| Crystal | Symmetry | Case | Theory | Remark | Substitutional energy [eV] |
|---|---|---|---|---|---|
| B20 cobalt monosilicide | P213, no. 198 | Bi substituting for Si, on 1 of 16 sublattice sites | PBE | doubtful | 4.5 |
| NbMoS4 | P-6m2, no. 187 | W substituting for Nb, biaxial ε∥ = +3% on (0001), doping level 1/4 | PBE+D3(BJ) | - | 0.7 |
| trigermanium tetranitride | I-43d, no. 220 | O substituting for N, on 1 of 16 sublattice sites | MACE-MPA-0 (machine-learned potential) | - | -2.0 |
| InGaN2 | Cm, no. 8 | Fe substituting for Ga (site 1 of 3), on 1 of 9 sublattice sites | SevenNet-0 (machine-learned potential) | - | 1.9 |
| Ba2ZrRuO6 | P4/mmm, no. 123 | Cs substituting for Ba, on 1 of 8 sublattice sites | r2SCAN+rVV10 | doubtful: it includes the strain energy of another functional's geometry | 3.9 |
| Zr2SSe2Te | P3m1, no. 156 | I substituting for Te (site 2 of 2), on 1 of 8 sublattice sites | r2SCAN | doubtful: it includes the strain energy of another functional's geometry | -0.6 |
| Co3NiFe8 | Pm-3m | Ge substituting for Fe, 1 in 16 | r2SCAN | doubtful: it includes the strain energy of another functional's geometry | -1.0 |
| GeCS4 | I-4, no. 82 | Sb substituting for Ge, on 1 of 5 sublattice sites | LDA | - | 1.7 |
| SnSi5 | P2/m, no. 10 | Sb substituting for Sn, on 1 of 4 sublattice sites | RPBE | doubtful: it includes the strain energy of another functional's geometry | 0.4 |
| Pb4S3Se | P4/mmm, no. 123 | P substituting for S (site 1 of 2), on 1 of 12 sublattice sites | LAK | doubtful: it includes the strain energy of another functional's geometry | 2.5 |
| AgAl3 | C2/m, no. 12 | Cd substituting for Ag, on 1 of 9 sublattice sites | PET-MAD-S 1.6 (machine-learned potential) | - | 0.3 |
| GeSi9 | R3m | Ga substituting for Si (site 5 of 9), 1 in 36 | PBEsol | - | 0.6 |